Within r2SCAN-D4//ωB97X-D3(BJ), the pre-reaction complex of the gas-phase ligand exchange MoBr₄ + SiH₂Cl₂ → MoBr₃Cl + SiH₂BrCl (triplet) (remark: not checked against measurements) is found to have an enthalpy at 298 K relative to the separated reactants of -2.1 kJ/mol. the prereaction complex for gas-phase formation of SiCl₃NHN(CH₃)₂ and H₂ from SiHCl₃ and (CH₃)₂NNH₂ by protonolysis (singlet) was studied in r2SCAN-D4//ωB97X-D3(BJ) (remark: not checked against measurements), where its enthalpy at 298 K relative to the separated reactants equals -26.4 kJ/mol. Within PBE0-D3(BJ)//ωB97X-D3(BJ), an intermediate of the gas-phase silylation RhCl(CO)2 + Si2Cl6 → Rh(SiCl3)(CO)2 + SiCl4 (singlet, whose only reacting bonds are the old Rh-Cl and the new Rh-Si) (remark: not checked against measurements) is found to have an enthalpy at 298 K relative to the separated reactants of -118.9 kJ/mol. the pre-reactive complex for the oxidative addition reaction PtCl₂(CO) + HI → PtHCl₂I(CO) in the gas phase (singlet) was studied in PBE0-D3(BJ)//ωB97X-D3(BJ) (remark: not checked against measurements), where its enthalpy at 298 K relative to the separated reactants equals -97.3 kJ/mol.